DFT-HSE06 predicts that Bi2Mn(TeO6)(SeO4)2 (P-31c) has a calculated SOC-corrected band gap of 3.04 eV.

DFT-HSE06 predicts that Ca11CdW2O12F12 (P1) has a calculated SOC-corrected band gap of 4.81 eV.

DFT-HSE06 gives Ca6La5InGa18O6S36 (P1) a calculated SOC-corrected band gap of 2.54 eV and an energy relative to competing phases of 19 meV per atom.

DFT-HSE06 gives ordered Cs0.5K1.5Ba4O5 (P-3m1) a calculated SOC-corrected band gap of 2.04 eV.

DFT-HSE06 predicts that Li32Hf16AsN31 (P3m1) has a calculated SOC-corrected band gap of 2.43 eV.

DFT-HSE06 predicts that Ca5La6PdGa18O6S36 (P1) has a calculated SOC-corrected band gap of 2.58 eV, a density ρ of 3.80 g cm⁻³ and an energy relative to competing phases of 10 meV per atom.

B3LYP predicts that PbCu16Al16Te15S16 (P1) has a calculated SOC-corrected band gap of 1.46 eV, a density ρ of 4.42 g cm⁻³ and an energy relative to competing phases of 73 meV per atom.

HSE06+D3 predicts that Mg3Sc2Al8Te8S10 (P2/m) has a calculated SOC-corrected band gap of 1.35 eV, a density ρ of 3.78 g cm⁻³ and an energy relative to competing phases of 61 meV per atom.

DFT-HSE06 predicts that Mg6NbSb2N9 (C2/m) has a calculated SOC-corrected band gap of 2.81 eV.

r2SCANh gives PdGe11O24 (P-1) a calculated SOC-corrected band gap of 3.02 eV, a density ρ of 6.51 g cm⁻³ and an energy relative to competing phases of 43 meV per atom.

DFT-HSE06 predicts that Pd2Sc23Ga7O48 (P1) has a calculated SOC-corrected band gap of 1.99 eV, a density ρ of 4.55 g cm⁻³ and an energy relative to competing phases of 37 meV per atom.

DFT-HSE06 gives NiIn16Sn16O55 (P-43m) a calculated SOC-corrected band gap of 1.73 eV.

DFT-HSE06 gives Na3La8CuNb4O24 (P-1) a calculated SOC-corrected band gap of 2.76 eV.

DFT-HSE06 predicts that ordered CsMg4Sb0.5As2.5 (P4/mmm) has a calculated SOC-corrected band gap of 1.45 eV.

DFT-HSE06 gives ordered Hg0.5Cd0.5As2O6 (C2/m) a calculated SOC-corrected band gap of 2.94 eV.

DFT-HSE06 gives Cu6GeSi2S9 (Imm2) a calculated SOC-corrected band gap of 0.81 eV.